Task: estimate the r2SCAN result for Ba2CaH6 (space group P-62m).
Answer: magnetic moment 0.00 Bohr magnetons per atom

Q: What does r²SCAN+rVV10 give for Ag2TiO3 (silver metatitanate) (space group C2/m, monoclinic)?
A: The magnetic moment is 0.00 Bohr magnetons per atom.

Task: estimate the r2SCAN result for SnInO3F (space group P4_2/m, tetragonal).
Answer: magnetic moment 0.00 Bohr magnetons per atom

Task: estimate the r2SCAN result for MgNiF6 (space group R-3).
Answer: magnetic moment 0.00 Bohr magnetons per atom

Task: estimate the HSE06+D3 result for NbSe2Br2 (space group P-1).
Answer: magnetic moment 0.00 Bohr magnetons per atom

Task: estimate the r2SCAN result for Be2Os2Ti (space group I4/mmm, tetragonal).
Answer: magnetic moment 0.00 Bohr magnetons per atom

As measured, Co2B (I4/mcm) has a saturation moment per atom of 0.507 μB (Al2Cu type, bulk magnetic measurements).
Task: estimate the r2SCAN result for Co2B (dicobalt boride) (space group I4/mcm, tetragonal).
Answer: magnetic moment 0.89 Bohr magnetons per atom

Task: estimate the r²SCAN+rVV10 result for BiPbPt (space group P2_13, cubic).
Answer: magnetic moment 0.00 Bohr magnetons per atom

Q: What does r²SCAN+rVV10 give for LiBiO3 (lithium bismuthate) (space group R-3, rhombohedral)?
A: The magnetic moment is 0.00 Bohr magnetons per atom.

Q: What does r²SCAN+rVV10 give for KScSeS (space group P3m1)?
A: The magnetic moment is 0.00 Bohr magnetons per atom.

Q: What does r²SCAN+rVV10 give for HfNa2Br6 (space group R-3, rhombohedral)?
A: The magnetic moment is 0.00 Bohr magnetons per atom.

Task: estimate the vdW-DF3-opt2 result for MgAl2Te4 (space group R3m).
Answer: magnetic moment 0.00 Bohr magnetons per atom

Task: estimate the r2SCAN result for KNi2As2 (space group C2/m).
Answer: magnetic moment 0.00 Bohr magnetons per atom

Task: estimate the r2SCAN result for ZnF2 (space group I-42d).
Answer: magnetic moment 0.00 Bohr magnetons per atom

Task: estimate the r2SCAN result for NaCl-type scandium monosulphide.
Answer: magnetic moment 0.00 Bohr magnetons per atom

Task: estimate the r2SCAN result for Eu2BrClF2 (space group P4mm, tetragonal) (remark: the magnetic order is undecided).
Answer: magnetic moment 2.33 Bohr magnetons per atom